| formula | space group | system | method | remark | result |
|---|---|---|---|---|---|
| Ru(acac) adsorbed on Al/Ru-terminated RuAl(110) | - | acac: acetylacetonate | rev-vdW-DF2 | - | q_ads (Bader) -1.41 e; change in work function due to adsorption of one adsorbate per 1.01 nm² -0.75 eV; ω_max of the adsorbate (harmonic) 3045 cm^-1 |
| bare Ni(111) surface | - | etch step HBr(g) → Br (on 3 Ni) + H (on 3 Ni) (HBr breaking its H-Br bond), 0.83 nm^2 surface supercell | RPBE//r2SCAN+rVV10 | not checked against measurements | energy of the product relative to the separated reactants -1.40 eV |
| bixbyite In2O3 | Ia-3 | Sn on In's site next to interstitial O, charge 0, spin 1/2, on the In site with 6 O at a mean 2.19 Å, about C1 symmetry, nucleus: O with 1 Sn at 2.04 Å, 1 In at 2.11 Å and 1 O at 2.14 Å, part of the defect and with the most spin | HSE | this charge is never the stable one | principal component of A(¹⁷O) with the smallest absolute value 52.6 MHz; principal component of A(¹⁷O) with the second-largest magnitude 54.6 MHz; ¹⁷O principal hyperfine coupling constant (largest in magnitude) -234 MHz; core correction A1c to the ¹⁷O Fermi-contact hyperfine coupling 83.2 MHz |
| SrF2(111) | - | reaction Sr* + F* + SiI4(g) → SrI* + SiFI3(g) at a top Sr atom (originally bonded to 7 F), 1.29 nm² cell | rev-vdW-DF2//r2SCAN+rVV10 | not checked against measurements | reaction energy of ligand uptake -0.61 eV |
| a-In-Ga-O (cation ratio In:Ga = 1:5) | - | Ga atom (bonded to 4 O; to 5 O without the defect; 2.08 Å from the defect) at an O vacancy with one H 3.2 Å away (charge -1; as H on metal; the missing O was bonded to 3 Ga; the metals nearest to the vacant site are Ga at 1.6 Å, In at 1.8 Å, Ga at 2.1 Å, Ga at 3.1 Å and Ga at 3.4 Å) | LAK on r2SCAN geometries | such values missed their lab check; a learned potential made the glass; metals trap two of the electrons, and in HSE06 such forms are almost never as stable as charge +1 | ⁷¹Ga quadrupole coupling constant (C_Q) -14.0 MHz |
| a shorted capacitor of polar (Pca21) ZrO2 (001) between Ti-ended TiN(111) electrodes | - | 8 cation planes thick, rock-salt TiN strained to fit the film, abrupt single-domain model, polarization counted from cubic fluorite, with 1/2 H added for each outermost cation at its top interface, polarized toward the top interface, at the interface that the polarization points away from | r2SCAN+rVV10 | not checked against measurements | number of contacts per unit area between film O and electrode Ti atoms 22.5 per nm²; length of the shortest contact between oxygen in the film and titanium in the electrode 2.08 Å; mean interfacial bond length between film O and electrode Ti 2.15 Å; number of contacts per unit area between film Zr and electrode Ti atoms 26.3 per nm²; length of the shortest contact between zirconium in the film and titanium in the electrode 2.93 Å; mean interfacial bond length between film Zr and electrode Ti 3.46 Å |
| aluminum-substituted ZrO2 in the polar oIII phase (Pca2_1, 12.5 cat.% dopant aggregated on neighboring cation sites, compensated by V_O on 3.12% of the O sublattice) | - | zero stress, Zr28Al4O62 supercell, homogeneous switching with the polar and spacer layers exchanging roles | LDA | the same calculation in r2SCAN+rVV10 missed its lab check; real films switch at far lower fields | intrinsic coercive field from max. dE/dP along the path, forward switching 9.2 MV/cm; Ec (intrinsic, max. path slope, backward) 8.0 MV/cm |
| amorphous In-Zn oxide (In:Zn = 5:1) | - | O atom (bonded to 4 In; 3.10 Å from the defect) at interstitial H (charge +1; as a hydroxyl; nearest metals In at 2.7 Å, Zn at 2.7 Å, In at 2.8 Å, In at 2.9 Å and In at 3.2 Å) | r²SCAN | such values missed their lab check; a learned potential made the glass; includes a lasting rearrangement of the glass | ¹⁷O NMR quadrupolar coupling parameter C_Q -1.40 MHz; EFG tensor asymmetry 0.74 |
| Zr2Al2O7 (amorphous) | - | one H2 molecule, guest in the most stable position of one cell, its centre 2.57 Å from the nearest atom of the empty glass, nearest guest–host pair H–O at 2.24 Å | r2SCAN+rVV10 | not checked against measurements; a learned potential made the glass; for the intact gas, which may also react with the glass | gas insertion energy E_ins (w.r.t. the free gas, negative for binding) 0.02 eV; zero-point energy (ZPE) contribution to the energy of solution 0.13 eV |
| reaction Ru(C6H6)(chd)* + O* → Ru(cyclo[CH2CHCHCHCHCH])(C6H6)* + OH* on Ru(10-15) precovered with 5.9 O per nm² | - | 1.69 nm² cell, chd: 1,3-cyclohexadiene | harmonic transition-state theory on optB88-vdW//rev-vdW-DF2 | the same calculation in rev-vdW-DF2 missed its lab check on clean surfaces' barriers; the layer rearranges into a higher form than its reference, and a lower one may exist; an adsorbate's ring lies on the surface, and has nearly left its metal; the barrier may be far too high, as the path may not begin at the reactant's lowest pose; the search may have missed a lower arrangement of the layer; may be too fast, as any rise to the separated fragments isn't counted | base-10 logarithm of the per-site forward rate constant in s⁻¹ at 200 °C and unit coverages -3.9; base-10 logarithm of the per-site forward rate constant in s⁻¹ at 300 °C and unit coverages -0.9; base-10 logarithm of the per-site forward rate constant in s⁻¹ at 400 °C and unit coverages 1.2 |
| ordered Mg0.25Zn0.75Se | P-43m, cubic | Ru atom occupying a Zn lattice site, chemically ordered alloy | r²SCAN | the spin is unsure | unpaired electron count at charge +2 0.0; unpaired electron count at charge +1 1; unpaired electron count at charge 0 4; unpaired electron count at charge -1 3; local magnetic moment on the Ru atom in charge state +1, within its PAW sphere 0.73 μB; local magnetic moment on the Ru atom in charge state 0, within its PAW sphere 2.93 μB |
| SnSSe-on-SnSe2 bilayer with the SnSSe layer ordered Se-Sn-S upward, in the intermediate stacking midway between AbC AcB and AbC BaC | - | bottom-up stacking notation, uppercase anions, strained into a commensurate 1×1 cell | HSE06-D3(BJ) on r2SCAN+rVV10 geometries | not checked against measurements; sensitive to the layer spacing, which this method didn't relax | energy difference relative to the AbC AcB stacking configuration 31.68 meV per unit cell |
| α-cristobalite SiO2(101) with 4.9 single silanols per nm² | - | reaction O-Co(iPr-amd)* + HCOOH → O-Co(O2CH)* + HiPr-amd (co-reactant's ligand exchange; following O-H* + Co(iPr-amd)2 → O-Co(iPr-amd)* + HiPr-amd; the grafted Co is bonded to one O and one OH of the surface; iPr-amd = N,N'-diisopropylacetamidinato), 1.63 nm² cell | r2SCAN+rVV10 | not checked against measurements; the reference surface isn't in its lowest form; the reference surface relaxed to a lower form | ΔE_ads before reaction (negative if bound) -0.75 eV; reaction energy from separated reactants to separated products 0.26 eV; reaction energy at the most stable site found, from separated reactants to separated products 0.04 eV; reaction energy from separated reactants to adsorbed products, before desorption -1.48 eV; desorption energy of the gaseous product 1.74 eV |
| bare MgO(100) | - | Sn atom (bonded to 4 N, and to O of the surface) of intact adsorbed Sn(NMe2)4, coverage 0.71 per nm² | r2SCAN on r2SCAN+rVV10 geometries | - | Bader charge on Sn in the ground state 2.12 e; Sn Bader charge (core-hole state, incl. hole charge) 2.29 e; adsorbate's uptake of Bader electrons in response to core ionisation (overstates the charge transfer) 0.21 |
| OH-terminated β-Ga2O3(010) with 5.8 terminal and 5.8 bridging hydroxyls per nm² | - | surface O atom (bonded to Ga, and to W of the adsorbate; 0.3 Å below the adsorbate-free surface's top heavy atom) beside the adsorbed product of the step O-H* + WF6 → O-WF5* + HF, adsorbate coverage of 0.73 per nm² | r2SCAN on r2SCAN+rVV10 geometries | the product may have lower forms | Bader charge on O in the ground state -1.03 e; O Bader charge (core-hole state, incl. hole charge) -0.66 e |
| CH3O on Ir(111) in the presence of preadsorbed Cp (1.9 × 10¹⁴ cm⁻²) | - | cell cross-section 1.61 nm^2 | r2SCAN+rVV10//rev-vdW-DF2 | the same calculation in rev-vdW-DF2 missed its lab check on clean surfaces; the layer has a lower arrangement that the search missed | formation energy E_f with respect to gaseous CH4, H2O and H2 1.07 eV |
| pristine Mo(110) | - | surface Mo atom (bonded to 10 Mo, and to 2 F of the adsorbate; level with the adsorbate-free surface's top heavy atom; one of 2 alike) beside reacted SF4 (split into S (on Mo) and 4 × F (on Mo)), adsorbate coverage of 0.89 per nm² | r2SCAN on r2SCAN+rVV10 geometries | other products may be lower | Bader charge on Mo in the ground state 0.34 e; Mo Bader charge (core-hole state, incl. hole charge) -0.06 e |
| initially bare anatase TiO2(001), after replacing 5.5 O per nm² by 2 Br each | - | 1.28 nm² cell | HSE06//r2SCAN+rVV10 | a rebuilt layer, which a real surface needn't reach; the starting surface has a lower form | Ev of the slab's upper half relative to E_vac -7.92 eV; lowest empty level of the top half of the slab, measured from vacuum -5.66 eV |
| gaseous Co(allyl) | - | name: (allyl)cobalt | binary-encounter-Bethe (BEB) theory on G0W0 levels//ωB97X-D3(BJ) | not checked against measurements | total electron impact ionisation cross-section at 8 eV 0.242 Å²; total electron impact ionisation cross-section at 10 eV 0.930 Å²; total electron impact ionisation cross-section at 12 eV 1.77 Å²; total electron impact ionisation cross-section at 15 eV 3.38 Å²; total electron impact ionisation cross-section at 20 eV 6.08 Å²; total electron impact ionisation cross-section at 30 eV 9.83 Å² |
| InAlP2 (P-4m2) with a substitutional Zn concentration of 3.4×10²⁰/cm³ (3.12% of In lattice sites) | - | ordered alloy, periodically repeated neutral dopants, lattice constants fixed at the undoped r2SCAN values, no SOC | r²SCAN | not checked against measurements | ratio of free-hole concentration to dopant concentration 1 |
| gaseous AgC10H17N2, the monomer of Ag4(C10H17N2)4 (C10H17N2 has SMILES CC1(C)CC2CC(C)(C)[N-]C2=N1) | - | from the crystal with space group Fddd, 2 formula units per primitive cell, an ordered model of a disordered crystal | rev-vdW-DF2 | - | dipole moment 2.59 D; lowest harmonic frequency ω_min 34 cm^-1 |
| SiI3CH3 adsorbed on Si/Ti-terminated Ti5Si3(0001) | - | - | RPBE//rev-vdW-DF2 | the same calculation in rev-vdW-DF2 missed its lab check; the program warned about an electronic state; some starts fell apart, so it may be short-lived | adsorption energy ΔE_ads (exothermic negative) -0.36 eV; formation energy w.r.t. CH4(g) + SiH4(g) + HI(g) + H2(g) -1.95 eV |
| gas-phase dissociative ionization e⁻ + Cr(CO)5(CNMe) → Cr(CO)4(CNMe) + CO⁺ + 2 e⁻ | - | CNMe: methyl isocyanide | B2GP-PLYP-D3(BJ)//ωB97X-D3(BJ) | this method's mean absolute error is over its lab check's limit | Eth (thermochemical, 0 K) 16.03 eV |
| C1 W1 | P-6m2, hexagonal | Os in solid solution, Δμi ≤ 0 and vacancy E_f ≥ 0 as the only bounds on the rich limits, no limits from other compounds | r²SCAN | this method missed its lab check; this route is in doubt | equilibrium activation energy for diffusion by the C vacancy mechanism, relative to its most stable site (W-rich limit) 11.92 eV; Q (V_C mechanism, equilibrium, C-rich, from the most stable site) 13.30 eV |
| hexagonal La2O3 | P-3m1 | Y on La's site next to a vacancy of O, charge -2, on the O site with 6 La at 2.73 Å, atom: O with 1 Y at 2.35 Å and 3 La at 2.36 to 2.50 Å, 2.3 Å from the defect | PBEsol ΔSCF on r2SCAN geometries | such values missed their lab check; less sure, as charge may have moved towards the hole | oxygen 1s core-electron binding energy minus its value at the same site in the defect-free lattice -0.35 eV; O 1s binding energy minus its site-averaged value in the defect-free lattice -0.22 eV |
| tetragonal (P42/nmc) HfO2 with S on 6.25% of the anion sites | - | no applied stress or strain, modeled with a Hf32O60S4 cell | HSE | the same calculation in r2SCAN+rVV10 missed its lab check; the tetragonal cell is distorted, and is tetragonal only on average; linear only in small fields | one third of the trace of the static dielectric tensor at fixed strain 30.9; lowest eigenvalue of the clamped static dielectric tensor 19.9; intermediate principal clamped static permittivity ε^S 32.3; greatest principal value of the static relative permittivity tensor at zero strain change 40.5 |
| RhCl(CO) on CO-precovered Rh(211) (5.6 CO/nm²) | - | cell cross-section 1.07 nm^2 | RPBE//rev-vdW-DF2 | the same calculation in rev-vdW-DF2 missed its lab check on clean surfaces; an adsorbed state may be short-lived | formation energy relative to Rh(s), CH4(g), H2O(g), HCl(g) and H2(g) 1.46 eV; ΔE_ads relative to the clean surface (positive = weaker adsorption) 1.03 eV |
| Ta | Im-3m, cubic | Ag_Ta at the 1/2⟨111⟩ screw dislocation, b = 1/2⟨111⟩, line direction ⟨111⟩, defect spacing of 8.5 Å along the line | r2SCAN on PBEsol geometries | this method missed its lab check; only the best place tried, as it's hardly bound or is repelled | dislocation binding energy Eb (Eb > 0 means attraction) 0.00 eV |
| gaseous Mn(CF3)(CO)4 | - | name: tetracarbonyl(trifluoromethyl)manganese | ωB97M-V without VV10//ωB97X-D3(BJ) | - | dipole moment 2.49 D |
| reaction MoI4* + Si* -> MoI3* + SiI* on silicon-terminated Mo3Si(110) precovered with 8.9 Si/nm² | - | cell cross-section 1.35 nm^2 | harmonic transition-state theory on RPBE//rev-vdW-DF2 | may be too fast, as any rise to the separated fragments isn't counted | base-10 logarithm of the per-site forward rate constant in s⁻¹ at 200 °C and unit coverages 7.1; base-10 logarithm of the per-site forward rate constant in s⁻¹ at 300 °C and unit coverages 8.0; base-10 logarithm of the per-site forward rate constant in s⁻¹ at 400 °C and unit coverages 8.7 |
| polar orthorhombic (Pca21) ZrO2 with Sc on 12.5% of the cation sites and compensating vacancies on 3.12% of the O sites | - | (001) film at -2% biaxial strain, one quasi-random Zr28Sc4O62 cell, uniform polarization reversal through the tetragonal structure | HSE06 on r2SCAN+rVV10 geometries | not checked against measurements; the polar phase is strongly distorted; the path passes a structure below both polar states | ferroelectric switching energy barrier 8.7 meV per formula unit |
| HfZrO4 | Pc | Si on Hf's site next to a vacancy of O, on the O site with 2 Hf + 1 Zr neighbours at a mean 2.11 Å, net spin 1 μB at charge -1 and 0 μB at charge -2 | HISS | it has rearranged away from the named sites; the host also self-traps holes; such values missed their lab check | PL band width W(0 K) for hole capture by the -2 state 0.49 eV |